First-principles data

When near-interfacial O_i defect in an a-HfO2/a-InGa3Zn2O8 stack (3.1 Å deep in the a-HfO2 layer measured from interface 1, with bonds to 1 Hf and 2 O when charged +2, and to 4 Hf when charged -2) is calculated with r2SCAN (remark: one site in one model; the glass itself may hold the carrier; the defect moves or rebonds away from this site; the same calculation in HSE06 missed its lab check), the (+1/0) charge transition level above the VBM of amorphous InGa3Zn2O8 is 0.87 eV.